YSc2In3S6 (C2/m, #12); SevenNet-0 (machine-learned potential); volume per atom 24.1 A^3/atom
AlGaSb2O8 (P2); AK13; average ε∞ 3.767; polarization-averaged long-wavelength refractive index 1.941
ordered Mg0.5Zn0.5S (R3m, #160), -1.5% biaxial strain in the (0001) plane; AM05; computed minimum direct band gap 2.508 eV
MgScGaS4 (Imma, #74); GGA-PBEsol; bulk modulus B0 81 GPa
Ca2Hg2SiGe (P-6m2, #187); r²SCAN; E_form -0.47 eV atom⁻¹
SrCaO2 (R-3m), -1.5% biaxial strain in the (11-20) plane; GGA-PBEsol; strain energy Es 4.944 meV atom⁻¹; half-trace of the in-plane stress tensor (compression negative) -3.331 GPa
SiO2 (P21/c, #14), -0.8% biaxial strain in the (001) plane; r²SCAN; strain energy Es -0.633 meV atom⁻¹; half-trace of the in-plane stress tensor (compression negative) -0.167 GPa
Na3Ba3P2Sb (P-62m, #189); PET-OMat-S (machine-learned potential); elastic stiffness constant C44 23.94 GPa; νH 0.219; longitudinal sound velocity vl (polycrystalline) 3.836 km s⁻¹; aggregate shear-wave velocity VS 2.302 km s⁻¹; elastic-constant Debye temperature TD 241.3 K
MgZrNi2 (P4/mmm, #123); DFT-LDA; lowest ω_opt(Γ) (< 0 if imaginary) 143.9 cm^-1
RbAgPo (P4/nmm); r²SCAN; D_calc 6.280 g/cm3; ⟨dNN⟩ 3.247 Å; a-axis lattice constant 5.086 Å; length of lattice vector c 8.226 Å; ⟨d⟩ from the Rb site to its 9 NNs 3.731 Å
FePtNi4 (P2/m, #10); r²SCAN; a-axis lattice constant 3.612 Å; unit cell dimension b 3.634 Å; length of lattice vector c 5.639 Å; D_calc 11.51 g/cm3; ⟨dNN⟩ 2.500 Å; average bond length from Fe to its 12 closest atoms 2.568 Å
B2 NiMn (Pm-3m, #221), -0.8% uniaxial strain along [110]; GGA-PBEsol; net magnetization 2.15 μB/atom
SnCd4Se5 (I-4, #82), +1% biaxial strain in the (001) plane; DFT-LDA; strain energy Es 0.559 meV atom⁻¹; half-trace of the in-plane stress tensor (compression negative) 0.304 GPa
orthorhombic CaGeO3 perovskite, -0.5% uniaxial strain along [001]; rigid-ion Morse (force field); strain energy Es 0.254 meV atom⁻¹; σ_uniaxial (tensile > 0) -1.577 GPa
HfTa2WO10 (P4mm, #99), +3.6% shear strain between [110] and [001]; r²SCAN (remark: without LO-TO splitting); maximum zone-center phonon frequency (no LO-TO splitting) 1033 cm^-1
GeSiC (P3m1), -3% uniaxial strain along [0001]; GFN1-xTB (tight binding); electronic density of states near the Fermi level (within about 0.2 eV) 0.162 states/eV per atom; strain energy Es 9.737 meV atom⁻¹; σ_uniaxial (tensile > 0) -6.922 GPa